Simulation summary

Al2CuMo [Cmmm, No. 65], neutral antisite Mo on the Cu sublattice (MoCu), 32-atom supercell by r2SCAN+rVV10 → density of states within about 0.4 eV of the Fermi level 0.435 states/eV per atom
GaPdRhTi [I-4m2, No. 119], neutral antisite Ti on the Ga sublattice (TiGa), 32-atom supercell by r2SCAN meta-GGA (remark: doubtful: the average over energy may be far from the value at the Fermi level itself, and can even change the other way) → density of states within about 0.4 eV of the Fermi level 0.518 states/eV per atom
Ta3NbV2C6 [P3m1], neutral C vacancy (site 6 of 6), 48-atom cell by r2SCAN+D3(BJ) → density of states within about 0.4 eV of the Fermi level 0.372 states/eV per atom
tantalum triselenide [P2_1/m, No. 11] by r2SCAN+rVV10 → density of states within about 0.4 eV of the Fermi level 0.169 states/eV per atom
CuNi4Ti [F-43m, No. 216] by HSE06 hybrid DFT → density of states within about 0.4 eV of the Fermi level 0.427 states/eV per atom
PdPt2NiGe2 [P3m1], Ir substituting for Pt (next to 4 Ge, 3 Pd and 3 Pt), 1 in 12 by r2SCAN+SOC → density of states within about 0.4 eV of the Fermi level 0.352 states/eV per atom
In2Ta3Se6 [C2, No. 5] by BEEF-vdW → density of states within about 0.4 eV of the Fermi level 0.318 states/eV per atom
MgSc2Sn [P4/mmm], neutral Mg-on-Sn antisite, 32-atom cell by HSE06 hybrid DFT → density of states within about 0.4 eV of the Fermi level 0.728 states/eV per atom
Sn2Rh3Sc2 [Cm, No. 8] by DFT-LDA → density of states within about 0.4 eV of the Fermi level 0.447 states/eV per atom
Ga6NiCa [P4/mmm, No. 123], Cd substituting for Ga (CdGa) (5-fold site), 1-in-24 replacement by DFT (PBEsol) (remark: doubtful: the average over energy may be far from the value at the Fermi level itself, and can even change the other way) → density of states within about 0.4 eV of the Fermi level 0.285 states/eV per atom
Zn6Hf2Y [P6/mmm, No. 191], neutral antisite Zn on the Hf sublattice (ZnHf), 27-atom supercell by r2SCAN meta-GGA (remark: doubtful: the average over energy may be far from the value at the Fermi level itself, and can even change the other way) → density of states within about 0.4 eV of the Fermi level 0.528 states/eV per atom
Co5Pd3 [I4/mmm], neutral Pd vacancy (next to 10 Co and 2 Pd), 32-atom cell by DFT (PBEsol) → density of states within about 0.4 eV of the Fermi level 1.165 states/eV per atom, spin polarisation near the Fermi level -72.36 %, net spin moment of the cell 39.68 μB, largest spin moment on one atom 1.882 μB
TaNbV10 [C2/m] by PBEsol+SOC → density of states within about 0.4 eV of the Fermi level 1.562 states/eV per atom, energy of mixing from NbV5 and TaV5 in the Cmmm structure 0.867 meV/atom
PdBiTe [P213] by DFT-LDA → density of states within about 0.4 eV of the Fermi level 0.444 states/eV per atom
γ-TiAl [P4/mmm], Ru substituting for Ti, 6.25% Ru by r2SCAN-L → density of states within about 0.4 eV of the Fermi level 0.842 states/eV per atom
Co5Cu2 [P3m1] by HSE12s → density of states within about 0.4 eV of the Fermi level 0.324 states/eV per atom, spin polarisation near the Fermi level -35.29 %, largest spin moment on one atom 2.209 μB
Zn3Ca2Ge [Pmc2_1, No. 26] by DFT (PBEsol) → density of states within about 0.4 eV of the Fermi level 0.377 states/eV per atom
AlZn2Pt [P6_3/mmc, No. 194], Ge substituting for Al (GeAl), 1-in-8 replacement by GAM → density of states within about 0.4 eV of the Fermi level 0.224 states/eV per atom
Ti4Ta2CoNi [P4/mmm] by r2SCAN meta-GGA → density of states within about 0.4 eV of the Fermi level 0.941 states/eV per atom, energy of mixing from Ti2TaNi and Ti2TaCo in the P4/mmm structure 0.789 meV/atom
Y3LaAs4 [Cmmm, No. 65] by HSE06 hybrid DFT → density of states within about 0.4 eV of the Fermi level 0.059 states/eV per atom
rhombohedral Bi [R-3m], Cd substituting for Bi, 1 in 32 by DFT-LDA (remark: doubtful: it relaxed to a cell whose proportions differ from the given one's by over 8%) → density of states within about 0.4 eV of the Fermi level 0.365 states/eV per atom
Bi3Ba7O2 [I4/mmm, No. 139], neutral Ba monovacancy (VBa) (site 2 of 3), 24-atom supercell by HSE06 hybrid DFT → density of states within about 0.4 eV of the Fermi level 0.013 states/eV per atom
CaLaPd5As2 [P4/mmm], neutral As-on-Pd antisite (12-fold site), 36-atom cell by r2SCAN+D3(BJ) → density of states within about 0.4 eV of the Fermi level 0.353 states/eV per atom
Al7Ni [Fm-3m, No. 225], neutral Al monovacancy (VAl) (next to 12 Al), 64-atom supercell by BEEF-vdW (remark: doubtful) → density of states within about 0.4 eV of the Fermi level 0.459 states/eV per atom